crystal & system & method & remark & result \\
\hline
4H-SiC & substitutional B on the Si site paired with C on the Si site, 4H polytype, charge 0, spin 1/2, on the quasi-cubic site of Si and the quasi-cubic site of Si, about C1 symmetry, nucleus: C with 4 C at 1.57 to 1.67 Å, part of the defect, 1.57 Å from the atom with the most spin & r²SCAN on HSE06 geometries & - & net unpaired spin inside the atomic Voronoi polyhedron -0.012 electrons \\
m-HfO₂ & substitutional In on the Hf site paired with a Cu interstitial defect, charge -1, spin 1/2, about C1 symmetry, nucleus: Hf with 7 O at 2.07 to 2.28 Å and 1 Cu at 2.69 Å, 2.69 Å from the atom with the most spin & HSE & this charge is never the stable one & net unpaired spin inside the atomic Voronoi polyhedron 0.098 electrons; site-projected net spin of s character (PAW sphere) 0.001 electrons; p-orbital spin population in the atom's PAW sphere 0.002 electrons; d contribution to the site's PAW-sphere spin magnetisation 0.083 electrons \\